Crystal  System  Theory  Remark  Result
H_i in amorphous InGaZnO4 with a low mass density of 5.53 g/cm³  168-atom sample no. 8, Fermi level at the conduction band minimum, against ½H2  HSE06 (relaxed in HSE06)  a learned potential made the glass; not checked against measurements  formation energy of the most favorable site in the +1 charge state -1.00 eV; ΔE_f(q = -1) at the lowest-energy site, with q = -1 limited to the hydride 0.38 eV
H interstitial in an amorphous In-Zn mixed oxide (In:Zn = 1:1 by moles of metal)  162-atom sample no. 4, Fermi level at the conduction band minimum, against ½H2  DD-PBE0  a learned potential made the glass; not checked against measurements; corrected for the glass's own relaxation  formation energy of the most favorable site in the +1 charge state -1.24 eV
H interstitial in an amorphous In-Ga mixed oxide (In:Ga = 3:1 by moles of metal)  180-atom sample no. 6, Fermi level at the conduction band minimum, against ½H2  HISS  a learned potential made the glass; not checked against measurements; includes a lasting rearrangement of the glass  ΔE_f of OH adjacent to two trapped electrons at its lowest-energy site (q = -1) 0.01 eV
H interstitial in an amorphous In-Zn mixed oxide (In:Zn = 2:1 by moles of metal)  168-atom sample no. 5, Fermi level at the conduction band minimum, against ½H2  r²SCAN  a learned potential made the glass; not checked against measurements  formation energy of the most favorable site in the +1 charge state -1.68 eV; ΔE_f(q = -1) at the lowest-energy site, with q = -1 limited to the hydride 0.82 eV
H_i in a-Ga2O3  180-atom sample no. 2, Fermi level at the conduction band minimum, against ½H2  DD-PBE0  a learned potential made the glass; not checked against measurements  formation energy of the most favorable site in the +1 charge state 0.50 eV; ΔE_f(q = -1) at the lowest-energy site, with q = -1 limited to the hydride -0.78 eV
interstitial H in amorphous In-Zn oxide (In:Zn = 1:2)  156-atom sample no. 5, Fermi level at the conduction band minimum, against ½H2  DD-PBE0  a learned potential made the glass; not checked against measurements; includes a lasting rearrangement of the glass  ΔE_f of OH adjacent to two trapped electrons at its lowest-energy site (q = -1) 0.12 eV
V_O in a-Ga-Zn-O (Ga:Zn = 2:1)  168-atom sample no. 1, Fermi level at the conduction band minimum, against ½O2  HISS  a learned potential made the glass; not checked against measurements  formation energy of the most favorable site in the +2 charge state 4.15 eV; formation energy of the most favorable site in the 0 charge state 3.13 eV
V_O in a-In-Zn-O (In:Zn = 1:3)  153-atom sample no. 5, Fermi level at the conduction band minimum, against ½O2  r²SCAN  a learned potential made the glass; not checked against measurements  formation energy of the most favorable site in the +2 charge state 1.77 eV; formation energy of the most favorable site in the 0 charge state 2.37 eV
an O vacancy in amorphous In-Ga-Zn oxide (In:Ga:Zn = 1:1:4)  156-atom sample no. 1, Fermi level at the conduction band minimum, against ½O2  HISS  a learned potential made the glass; not checked against measurements  formation energy of the most favorable site in the +2 charge state 3.20 eV; formation energy of the most favorable site in the 0 charge state 2.78 eV
oxygen vacancy in amorphous In–Ga–Zn–O (In:Ga:Zn = 1:3:2)  168-atom sample no. 3, Fermi level at the conduction band minimum, against ½O2  HISS  a learned potential made the glass; not checked against measurements  formation energy of the most favorable site in the +2 charge state 4.11 eV; formation energy of the most favorable site in the 0 charge state 2.93 eV
H at an interstitial site in amorphous In-Ga-Zn oxide (In:Ga:Zn = 2:1:3 at. ratio)  162-atom sample no. 4, Fermi level at the conduction band minimum, against ½H2  HSE06  a learned potential made the glass; not checked against measurements  formation energy of the most favorable site in the +1 charge state -1.36 eV; ΔE_f(q = -1) at the lowest-energy site, with q = -1 limited to the hydride 0.82 eV
H at an interstitial site in amorphous In-Ga-Zn oxide (In:Ga:Zn = 5:1:6 at. ratio)  162-atom sample no. 3, Fermi level at the conduction band minimum, against ½H2  r²SCAN  a learned potential made the glass; not checked against measurements; includes a lasting rearrangement of the glass  ΔE_f of OH adjacent to two trapped electrons at its lowest-energy site (q = -1) 0.07 eV